First-principles data

At the ωB97X-D3(BJ) level, the product complex of the gas-phase ligand exchange Rh(EtCp)(cod) + AlH3 → RhH(cod) + AlH2(EtCp) (singlet; cod: 1,5-cyclooctadiene) shows a length of the Rh–C bond that is cleaved in the reaction of 3.44 Å, a bond order (Mayer) of the Rh–C bond broken on going from reactants to products of 0.03, a length of the Al–H bond that is cleaved in the reaction of 1.83 Å, a bond order (Mayer) of the Al–H bond broken on going from reactants to products of 0.45, a Rh–H distance (bond formed in the reaction) of 1.66 Å and a Mayer bond index of the Rh-H bond that the reaction creates of 0.51.